NbN [Fm-3m, cubic] (under a constant hydrostatic tension of 2 GPa, in shear on (110) along [1-10], other stresses relaxed, stress and strain counted from the hydrostatic state) was studied in r2SCAN meta-GGA (remark: in r2SCAN the structure is unstable, or nearly so, even before it's strained), where its strain normal to the shear plane at 1.4% shear strain equals 0.0 %, its strain normal to the shear plane at 3.5% shear strain equals 0.3 %, its strain normal to the shear plane at 7% shear strain equals 1.3 %, its strain normal to the shear plane at 10.5% shear strain equals 2.7 %, its strain normal to the shear plane at 14% shear strain equals 4.5 % and its strain normal to the shear plane at 17.5% shear strain equals 6.8 %.
an intermediate in the gas-phase ligand metathesis MoO2I2 + BCl3 → MoO2ClI + BCl2I (singlet, with both the old and the new bonds) was studied in ωB97X-D3(BJ), where its r_Mo–I (bond cleaved in the reaction) equals 2.71 angstrom, its Mayer bond index of the Mo-I bond that the reaction cleaves equals 0.82, its r_B–Cl (bond cleaved in the reaction) equals 1.89 angstrom, its Mayer bond index of the B-Cl bond that the reaction cleaves equals 0.89, its Mo–Cl separation for the bond created by the reaction equals 2.62 angstrom and its bond order (Mayer) of the Mo–Cl bond formed on going from reactants to products equals 0.48.
the second intermediate in the aqueous cleavage of the Si-O bond of Si(OSiH3)F2-OSiH3 (a cluster model of SiO2) by acid hydrolysis with H3O⁺ (4 further explicit waters, etchant at 1 mol/L, associative path; at this point: adduct) was studied in B3LYP-D4/C-PCM, where its Si–O distance to the leaving group equals 1.867 angstrom.
the reaction HCHO* → CH2* + O* on Al/Ru-terminated RuAl(110) was studied in harmonic transition-state theory on RPBE//rev-vdW-DF2, where its log10(kf/s⁻¹) at 200 °C equals 5.5, its log10(kf/s⁻¹) at 300 °C equals 6.9, its log10(kf/s⁻¹) at 400 °C equals 7.8, its log10 kb (s⁻¹ per site, unit coverages) at 300 °C equals 0.5 and its common logarithm of the reaction probability per molecule striking the surface from the gas at 300 °C equals -2.8.
Within HSE06-D3(BJ)//r2SCAN+rVV10, the reaction GeH3CH3(g) → GeH2CH3* + H* (dissociative adsorption) at the two atoms of one dimer (bare Ge and bare Ge) on otherwise H-covered Ge(001)-2×1 (2.56 nm² cell) (remark: not checked against measurements) is found to have an adsorption energy before reaction, E(adsorbed) − E(separated) of -0.65 eV and an energy of the product relative to the separated reactants of -2.00 eV.
Within harmonic transition-state theory on optB88-vdW//rev-vdW-DF2, the reaction AlH3(N(CH3)3)* → AlH2(N(CH3)3)* + H* on Al-terminated Al3Ti(110) precovered with 7.1 CH3 per nm² (1.4 nm² cell) (remark: the same calculation in rev-vdW-DF2 missed its lab check on clean surfaces' barriers; an adsorbed state may be short-lived; the layer has a lower arrangement that the search missed; the layer rearranges into a higher form than its reference, and a lower one may exist; the search may have missed a lower arrangement of the layer; the layer is metastable; may be too fast, as any rise to the separated fragments isn't counted) is found to have a log10(kf/s⁻¹) at 200 °C of 9.2, a log10(kf/s⁻¹) at 300 °C of 9.8 and a log10(kf/s⁻¹) at 400 °C of 10.3.
amorphous gallium zinc oxide (Ga:Zn = 1:1 in atomic ratio) with interstitial hydrogen (162-atom sample no. 8) was studied in DD-PBE0 + transition-state theory with r2SCAN prefactors (remark: a learned potential made the glass; the activation energy is too high, to judge by measurements), where its log10 of the defect diffusion coefficient in cm²/s for charge state +1 at 100 °C equals -16.4.
Within r2SCAN-D4/SMD//B3LYP-D4, the aqueous cleavage of the Si-O bond of Si(OSi(OH)3)F2-OSi(OH)3 (a cluster model of SiO2) by HF2⁻ (3 further explicit waters, etchant at 1 mol/L, an alternative to the lowest path found, associative path) (remark: this method missed its lab check; rough, as a constrained structure stands in for a saddle) is found to have a ΔG‡ at 25 °C (maximum rise in G from the reactants or any prior minimum) of 28.5 kJ mol⁻¹.